Simulation summary

ordered FeSi<sub>4</sub>As<sub>1.5</sub>P<sub>2.5</sub> (P1, #1) (P1 order with 42% unlike pairs) was studied in PET-OMat-S (machine-learned potential), where its energy relative to the P1 order with 58% unlike pairs equals -0.493 meV/atom. ordered RhAl<sub>0.625</sub>Ga<sub>0.375</sub> (R3, #146) was studied in vdW-DF3-opt1 (remark: doubtful: it includes the strain energy of another functional's geometry), where its energy relative to the P1 order with 58% unlike pairs equals -0.565 meV/atom.